First-principles data

When the reaction Mo((CH3)3CN)2(N(CH3)2)2* → Mo((CH3)3CN)2(CH3NCH2)(N(CH3)2)* + H* on Mo(110) precovered with 24.0 B per nm² (1.75 nm² cell) is calculated with rev-vdW-DF2 (remark: this method missed its lab check on clean surfaces' barriers; the search may have missed a lower arrangement of the layer), the E$_a$ from the adsorbed reactant is 0.84 eV and the E$_a$,app (from the gas-phase reactant) is -3.44 eV.